We ran rMS-RPBEl on V3C2 [R-3c] and found that its calculated band gap is 0.00 eV.

We ran HSE06 on the (001) surface of EuI2 [Pbca] (8.1 Å film) and found that its calculated band gap is 3.01 eV.

We ran PBEsol on RbZn2BO3Cl2 [R32] and found that its Voigt–Reuss–Hill shear modulus is 14.21 GPa, its E_VRH is 37.31 GPa, its c11 is 92.95 GPa and its c12 is 38.11 GPa.

We ran MEAM (force field) on Fe3Co2Ni [P4mm] and found that its softest optical mode frequency at q = 0 (negative if unstable) is 85.53 cm-1.

When elpasolite Rb2NaCrF6(110) (d_slab = 5.9 Å) is calculated with HISS, the calculated band gap is 6.33 eV.

We ran r2SCAN+SOC on Pd5Cu2Sb(100) [I4/mmm] (d_slab = 8.1 Å) (remark: doubtful: it includes the strain energy of another functional's geometry) and found that its surface energy γ is 1.47 J/m2.

We ran LDA on a neutral P-on-As antisite (P_{As}) in CaNi4AsP2 [P4/mmm] (32-atom supercell, referenced to the pure elements) (remark: doubtful: it includes the strain energy of another functional's geometry) and found that its formation energy is -0.90 eV.

When CaAg2Ga2(100) [P4/nmm] (d_slab = 4.3 Å) is calculated with GAM (remark: doubtful), the DOS near E_F (about ±0.2 eV) is 0.677 states/eV per atom.

We ran PBEsol+DMFT on TaCo6Ga [P4/mmm] and found that its highest long-lived on-site d-electron moment in the paramagnetic (PM) phase is 0.875 Bohr magnetons, its largest instantaneous d-electron local moment is 1.592 Bohr magnetons and its quasiparticle mass enhancement 1/Z is 1.994.

When a neutral vacancy on the Pd sublattice (V_{Pd}) (4-fold site) in RbPd2F5 [Imma] (32-atom supercell, referenced to the pure elements) is calculated with HSE06 (remark: doubtful: it includes the strain energy of another functional's geometry), the formation energy is -2.80 eV.

When a neutral H interstitial in BaPt2Zn2 [I4/mmm] (25-atom cell) is calculated with PBEsol, the DOS near E_F (about ±0.4 eV) is 0.365 states/eV per atom.

When Cd substituting for Pd in B2 MnPd [Pm-3m] (1 in 16) is calculated with PET-OMat-S (machine-learned potential) (remark: not the ground state), the substitutional energy is 1.13 eV.